Simulation summary

| compound | symmetry | functional | formation energy [eV per atom] |
|---|---|---|---|
| GeHfRh | P-62m, no. 189 | DFT-PBE | -0.86 |
| HfNb2N3 | Immm | DFT-PBE | -1.32 |